Calculated properties

[GGA-PBEsol] triclinic SnGeSe2Te2 [P1, no. 1]: formation energy from the elements = -0.12 eV/atom
[r²SCAN] orthorhombic ScMoNi6 [Pmm2, no. 25], Cr on the Mo site, 1-in-4 replacement: energy of substitution = 0.51 eV
[r²SCAN] AgAsS [Pnma], neutral As-on-S antisite, 48-atom cell, from the pure elements: E_f = 1.17 eV
[HSE] orthorhombic Ir5In3 [Cmmm, no. 65], neutral In vacancy (next to 4 In and 8 Ir), In-rich case, periodic cell with 32 atoms (remark: doubtful: it includes the strain energy of another functional's geometry): E_f = 2.96 eV
[DFT-LDA] Ti5GaSi2 [I4/mcm], neutral Ti vacancy (11-fold site), 32-atom cell: density of electronic states g(E) within roughly 0.4 eV on either side of the Fermi level = 1.127 states/eV per atom
[SevenNet-l3i5 (machine-learned potential)] rhombohedral Ag5In [R32, no. 155], Mg on the In site, 1-in-4 replacement: energy of substitution = -0.45 eV
[r²SCAN+rVV10] sulphotsumoite (Bi3Te2S), Br on the S site, 1-in-6 replacement: unit cell dimension a = 4.371 Å, unit-cell parameter c = 23.66 Å, mean dopant-site bond length (CN = 3) = 3.086 Å, ΔV/V (per-atom volumes) = 1.653 %
[HSE] LaNiCu11 [P-1], neutral Cu vacancy (next to 9 Cu, 2 La and 1 Ni), 26-atom cell, from the pure elements (remark: doubtful: it includes the strain energy of another functional's geometry): E_f = 0.97 eV